Computed values

Crystal	Space group	System	Method	Remark	Result
N_O defect in melt-quenched amorphous InGaZnO4 (quench rate: 3 K/ps)	-	at an O site originally bonded to Ga at 1.84 Å, Ga at 1.86 Å, In at 2.20 Å, Fermi level at the conduction band minimum, against ½N2 and ½O2	DFT-HSE06	a learned potential made the glass; not checked against measurements, and a related check on crystals missed; one site in one model; includes a lasting rearrangement of the glass	formation energy (charge +1) 5.91 eV
the gas-phase dissociative ionization e⁻ + V(O)Me → VMe + O⁺ + 2 e⁻	-	-	B2GP-PLYP-D3(BJ)//ωB97X-D3(BJ)	not checked against measurements	thermochemical threshold energy at 0 K 20.24 eV
La2O3 (0001) facet (hexagonal phase, hydroxylated with OH, rearranged) with Cl in place of OH at an areal density of 7.5 nm⁻²	-	reaction OH(surface) + 1/2 Cl2(g) → Cl(surface) + 1/2 O2(g) + 1/2 H2(g), 1.20 nm² cell	RPBE//r²SCAN+rVV10	not checked against measurements; a rebuilt layer, which a real surface needn't reach	mean reaction energy (from zero up to this coverage) 0.83 eV
amorphous SiO2 surface with an OH density of 4.1 nm⁻²	-	reaction O-H* + MoCl5 → O-MoCl4* + HCl, 1.45 nm² cell	r²SCAN+rVV10	one patch of a glass that a learned potential made; the slab has a lower form	Bader charge of the reacting Mo atom at the transition state 2.19 e; Bader charge of the reacting Cl atom at the transition state -0.37 e
gaseous IrCl3(NH2)	-	name: amidotrichloroiridium	ωB97M-V//ωB97X-D3(BJ)	-	ground-state spin multiplicity 2
heavily indium-doped silicon (Fd-3m, 3.12% of sites substituted, 1.5×10²¹ cm⁻³)	-	periodic array of neutral dopants, at the undoped r2SCAN lattice, no spin-orbit coupling	LAK on r²SCAN geometries	the same calculation in HSE06 missed its lab check	calculated change in the band gap (undoped host with as many holes in jellium) 0.032 eV; optical effective mass (undoped host with as many holes in jellium) 0.411 m_e; unscreened plasma energy (undoped host with as many holes in jellium) 2.28 eV
gas-phase dissociative electron attachment e⁻ + SiCl(NMe2)3 → Si(NMe2)3 + Cl⁻	-	-	B2GP-PLYP-D3(BJ)//ωB97X-D3(BJ)	not checked against measurements	thermochemical threshold energy at 0 K 1.55 eV
bare W(110)	-	C atom (in C4H4; bonded to H and 2 C, and to 2 W of the surface) of reacted thiophene (split into C4H4 (on W) and S (on W)), coverage 0.88 per nm²	r²SCAN+rVV10	other products may be lower	bond length C-H 1.09 Å; bond length C-C 1.44 Å; shortest bond length C-W (to the surface) 2.63 Å; longest bond length C-W (to the surface) 2.65 Å; height above the adsorbate-free surface's top heavy atom 2.3 Å
amorphous RuO2 film on Ru(0001) bearing 3.8 OH/nm² (model of the native oxide on Ru)	-	reaction HfCl4 → HfCl3* + Cl* at a full inhibitor layer of bis(dimethylamino)dimethylsilane (bound by SiMe2(NMe2)2 + H* → SiC4H12N* + C2H7N; 1.9 per nm²), less one molecule per cell,, 1.57 nm² cell	r²SCAN+rVV10	one patch of a glass that a learned potential made	Bader charge of the reacting Ru atom at the transition state 1.21 e; Bader charge of the reacting O atom at the transition state -1.07 e; Bader charge of the reacting Hf atom at the transition state 2.55 e; Bader charge of the reacting Cl atom at the transition state -0.68 e
an isolated pair of neutral Ti and Ag atoms	-	lowest electronic state found, relative to the separate atoms	scalar-relativistic MP2	not checked against measurements	interaction energy (2.4 Å apart) -1.144 eV
a-InGaZnO (In:Ga:Zn = 1:3:2)	-	In atom (neighbours O at 2.12, 2.12, 2.14, 2.15, 2.17 and 2.36 Å; nearest metal Zn at 3.13 Å), defect-free, quenched sample 2	DFT-r2SCAN	not checked against measurements; a learned potential made the glass	initial-state In 1s binding-energy shift (relative to its element's mean in the defect-free film) -0.45 eV
gas-phase dissociation ZnMe(OiPr)⁺ → ZnMe + OiPr⁺ (rearranged)	-	-	ωB97M-V//ωB97X-D3(BJ)	not checked against measurements; unsure, as CCSD(T) disagrees	dissociation energy at 0 K 0.56 eV
Pt/Cu(100) (single adatom, 1.5% biaxial tensile strain)	-	-	transition-state theory on RPBE with r²SCAN+rVV10's prefactor	not checked against measurements	rate per path of hopping in the easiest direction (25 °C) 0.00023 s⁻¹; rate per path of hopping in the easiest direction (100 °C) 0.39 s⁻¹; rate per path of hopping in the easiest direction (250 °C) 1800 s⁻¹; rate per path of hopping in the easiest direction (400 °C) 200000 s⁻¹
Si(100)(2×1)-H (one H atop each dimer atom) with 6.8 Cl per nm² substituted for H	-	reaction H(surface) + HCl(g) → Cl(surface) + H2(g), 1.18 nm² cell	r²SCAN+rVV10	this method missed its lab check on metals	mean reaction energy (from zero up to this coverage) -0.81 eV; mean reaction energy (from 5.1 per nm² up to this coverage) -0.77 eV
ZrC (zirconium carbide)	Fm-3m	H hopping between interstitial positions, at the highest saddle for diffusion in three dimensions, H next to 4 C and 4 Zr	DFT-r2SCAN	rough, from a coarse k-mesh	relaxation volume 1.5 Å³
reaction Ni(NH2)(g) + e⁻ → Ni(g) + NH2⁺(g) + 2e⁻	-	-	r²SCAN-D4//ωB97X-D3(BJ)	not checked against measurements; the double hybrid and the other functionals disagree; an electronic state is unsure	thermochemical threshold energy at 0 K 13.88 eV
gas-phase silylation Si(CH3)3(N(CH3)2) + SiH4 → CH3Si(CH3)2SiH3 + HN(CH3)2	-	-	ωB97M-V//ωB97X-D3(BJ)	-	Eckart tunneling factor at the highest transition state (100 °C) 1; Eckart tunneling factor at the highest transition state (200 °C) 1; Eckart tunneling factor at the highest transition state (300 °C) 1; Eckart tunneling factor at the highest transition state (400 °C) 1
tetragonal (P42/nmc) Hf0.5Zr0.5O2 with La on 3.12% of the cation sites, Y on 3.12% of the cation sites and compensating vacancies on 1.56% of the O sites	-	stress-free, one quasi-random Hf15Zr15LaYO63 cell	HSE06 on r²SCAN+rVV10 geometries	not checked against measurements; the tetragonal cell is distorted, and is tetragonal only on average	calculated band gap (counting any defect levels) 5.61 eV
gas-phase reaction MoOF4 + SiH(NH2)3 → MoH(OSi(NH2)3)F4	-	second reactant: a molecular model of a hydride on nitride; surface modeled: silicon nitride	ωB97M-V//ωB97X-D3(BJ)	not checked against measurements; another of the model's groups binds in the highest saddle, which may lie too low	activation enthalpy at 298 K (from separated reactants, singlet path) 65.0 kJ/mol
overlayer of Al2O3 on (001)-oriented GaAs terminated by gallium atoms	-	Ga atom (bonded to 1 H at 1.58 Å, 1 O at 1.93 Å and 2 As at 2.41 to 2.44 Å; 0.8 Å into the GaAs from the interface) in a stack	PBEsol ΔSCF on HSE06 geometries	atoms' shifts narrowly missed their lab check; one small model of the interface	core-level Ga 2p binding-energy shift (relative to the mean line inside the GaAs) -0.11 eV; initial-state part of the Ga 2p shift (relative to the mean line inside the GaAs) -0.50 eV; final-state (screening) part of the Ga 2p shift (relative to the mean line inside the GaAs) 0.39 eV
the gas-phase reaction PEt → P + Et	-	-	ωB97M(2)//PBE0-D3(BJ)	-	bond dissociation enthalpy at 298 K 252.9 kJ/mol
halite-type AlN with yttrium replacing 50% of the host cations	-	stress-free, one quasi-random Al24Y24N48 cell	r²SCAN+rVV10	-	volume per cation site 24.56 Å³
dissociation of SnH2Br into SnH2 and Br in the gas phase	-	-	ωB97M-V//ωB97X-D3(BJ)	not checked against measurements	bond dissociation energy at 0 K 2.25 eV
zincblende Si0.5Ge0.5	-	H–vacancy defect pair (H_i–V_Si), an ordered alloy, charge 0, spin 1/2, about Cs symmetry, nucleus: Si with 4 Ge at 2.39 to 2.42 Å, 5.96 Å from the atom with the most spin, mean of 2 alike	DD-PBE0 on HSE06 geometries	-	net spin on the atom (in its Voronoi cell) 0.028 electrons
vacuum-separated HfO2 (110) slab containing 8 cation layers and constructed from the monoclinic structure (space group P21/c)	-	with 3 × (O added as a peroxide) on each face per 38 Å² cell	r²SCAN+rVV10	not checked against measurements	effective coordination number in cation layer 1 (counted from the surface, mean of both faces) 6.4; effective coordination number in cation layer 2 (counted from the surface, mean of both faces) 7.5; effective coordination number in cation layer 3 (counted from the surface, mean of both faces) 6.7; effective coordination number in cation layer 4 (counted from the surface, mean of both faces) 6.7
wurtzite Al0.75Sc0.25N with Zn on 8.33% of the cation sites and Ti on 8.33% of the cation sites	-	stress-free, one quasi-random Al28Sc12Ti4Zn4N48 cell	DFT-HSE06	this method missed its lab check	calculated band gap (counting any defect levels) 2.97 eV
the coincidence interface of Mo(001) with TiN(001)	-	matched at 8:9 surface cells, rotated by 45°, TiN strained by -0.7% and -0.7%	RPBE	not checked against measurements; an idealized interface; a lower structure may exist	work of cleaving inside the Mo, leaving its interfacial layer attached 4.25 J/m²
Mn at the Ir/TiN coincidence phase boundary with (111) planes facing each other and Ti-terminated TiN	-	one solute atom per 1.02 nm², matched at 16:13 surface cells, rotated by 13.9°, TiN strained by 0.8% and 0.8%	DFT-r2SCAN	not checked against measurements; an idealized interface, with no sites tried inside the TiN; the conductor would break within itself first	free-surface segregation energy from a substitutional site in bulk Ir (negative if bound) (solute on the TiN fracture surface) 1.38 eV
amorphous Al2O3 surface with an OH density of 7.2 nm⁻²	-	tetrakis(dimethylamido)hafnium adsorbed on a full inhibitor layer of ethanol (bound by EtOH + OH* → C2H5O* + H2O; 5.4 per nm²), 1.11 nm² cell, gas at 10 Pa	transition-state theory on r²SCAN+rVV10	not checked against measurements; one patch of a glass that a learned potential made; the slab has a lower form; with estimated vibrations	log10 of the equilibrium fractional coverage by the intact molecule, ignoring reactions (250 °C) -8.2
Si(001)/SiO2 system	-	Si dangling bond (backed by three Si, a model of the Pb1 centre) near the interface, 0.6 Å into the Si from interface 2, total charge 0, reaction: Si-H + NH3 → Si-NH2 + H2	HISS + transition-state theory with a kT/h prefactor	one path at one site in one model; an end point may not be fully relaxed; more than one step, with one saddle converged; not checked against measurements	log10 of the zero-point-corrected reverse rate per second (at 125 °C) -8.8; log10 of the zero-point-corrected reverse rate per second (at 400 °C) 0.3
SiC (silicon carbide)	P6_3mc	(2,4) single Shockley-type stacking fault on (0001), 6H polytype, Zhdanov numbers counted towards the Si face	HSE06 on r²SCAN geometries	-	step in an electron's potential energy across the fault (going towards the cation face) 0.000 eV
the gas-phase ion-pair formation e⁻ + SiH3(tBu) → SiH3⁻ + tBu⁺ + e⁻	-	-	r²SCAN-D4//ωB97X-D3(BJ)	not checked against measurements	thermochemical threshold energy at 0 K 8.45 eV